formula  case  theory  remark  result
(100) surface of tetragonal (P42/nmc) Hf0.5Zr0.5O2  indexed on the primitive cell, with water at a chemical potential of -1.0 eV from a free molecule's energy at 0 K, lowest termination found  r²SCAN+rVV10  this method missed its lab check  surface energy 1.13 J/m²
the (201) surface of antipolar orthorhombic (Pbca) HfO2  long axis a, with water at a chemical potential of -1.0 eV from a free molecule's energy at 0 K, lowest termination found  r²SCAN+rVV10  not checked against measurements  surface energy 1.99 J/m²; water coverage 0 H2O per nm²